compound; space group; case; theory; remark; result
Bi6Se4S2Te3; Cm, #8; -; rev-vdW-DF2; -; formation enthalpy -0.3 eV per atom
YCuP(110) surface; I4_1md, #109; 5.5 Å film; HSE06 hybrid DFT; -; calculated energy band gap 0.5 eV
MgCd3S2Se2; R3m; (11-20) surface, 8.4 Å film; r2SCAN meta-GGA; -; EA 4.0 eV
TiCu4ZnAl2; P4/mmm, #123; -; r2SCAN meta-GGA; -; density of states within about 0.4 eV of the Fermi energy 0.389 states/eV per atom
Cu2GeO3; Cc, #9; -; r2SCAN meta-GGA; -; hole conductivity effective mass (directional harmonic mean) 3.553 m_e
CrAu6In; P4/mmm; neutral Au-on-In antisite, 32-atom cell, from the pure elements; PET-OMat-S (machine-learned potential); not the ground state; defect formation energy 0.3 eV
Ag5In3; Cmmm; Au substituting for Ag (site 1 of 3), 1 in 20; optB88-vdW; -; density of states within about 0.4 eV of the Fermi energy 0.320 states/eV per atom
zinc(II) oxalate; P2_1/c, #14; substitutional Ga on the Zn site, 1 in 6; DFT-LDA; -; "net spin magnetisation per cell 1 μ_B; largest atomic spin magnetic moment 0.077 μ_B"
Mo2STe3; P-6m2, #187; neutral native S interstitial, 48-atom cell, from the pure elements; SevenNet-l3i5 (machine-learned potential); doubtful: it includes the strain energy of another functional's geometry; defect formation energy 1.4 eV
Ir7In; Fm-3m, #225; -; HISS; -; density of states within about 0.4 eV of the Fermi energy 0.491 states/eV per atom
In5Ga2As2Sb5; R3m, #160; neutral In vacancy (site 4 of 5), 42-atom cell; r2SCAN meta-GGA; -; density of states within about 0.4 eV of the Fermi energy 0.203 states/eV per atom
n = 2 Ruddlesden–Popper Sr3Ti2O7; -; substitutional Mn on the Ti site, 1 in 8; DFT (PBEsol); -; energy of substitution 4.2 eV
RhAg3Zn4(110) surface; P4/mmm, #123; 10.8 Å film; DFT (PBEsol); -; surface energy 1.3 J/m²
Ca3InGa; -; slab model of the (001) surface, about 8 Å thick ({110} on the underlying tetragonal axes); r2SCAN meta-GGA; -; WF 3.2 eV
Mg2PbCu2In2; C2/m; -; DFT (PBEsol); -; "average distance d_avg from Mg to the 4 nearest atoms 2.742 Å; average distance d_avg from Pb to the 4 nearest atoms 2.811 Å"
RuAl12; Im-3; neutral C interstitial, 26-atom cell; r2SCAN meta-GGA; -; density of states within about 0.4 eV of the Fermi energy 0.301 states/eV per atom
Sr4Cu4ScAl3N4; I4mm, #107; -; r2SCAN meta-GGA; -; "density of states within about 0.4 eV of the Fermi energy 0.255 states/eV per atom; mixing energy relative to SrCuAlN and SrCuScN in the P4/nmm structure 0.930 meV per atom"
Ti2V2W3; R-3m, #166; neutral vanadium-on-W antisite defect (8-fold site), 28-atom cell, from the pure elements; SOGGA; doubtful: it includes the strain energy of another functional's geometry; defect formation energy 0.3 eV
Mo2SnS6; P3m1, #156; substitutional Te on the S site (site 5 of 6), 1 in 24; optB86b-vdW; -; calculated E_gap (HOMO-LUMO) 0.076 eV
Hf2Ti2VSe10; C2/m, #12; -; r²SCAN+D3(BJ)-ATM; doubtful: it includes the strain energy of another functional's geometry; formation enthalpy -1.3 eV per atom
Sb4SeTe5; P2/m, #10; -; r²SCAN+D3(BJ); -; "lattice constant a 7.327 Å; unit cell dimension b 4.234 Å; c 10.54 Å; mass density 6.278 g/cm³; mean nearest-neighbor separation 2.997 Å; conventional unit-cell parameter β 103.2 °"
In2Al3P5; I-4m2, #119; -; DD-r²SCANH; -; "calculated largest E_g near the Fermi energy 2.261 eV; calculated E_gap (HOMO-LUMO) 2.261 eV"
cesium diiodobromide; Pnma, #62; -; PET-MAD-S 1.6 (machine-learned potential); -; V/N 45 Å³/atom
Pb2CuO3; Immm, #71; -; DFT (PBEsol); -; V/N 15 Å³/atom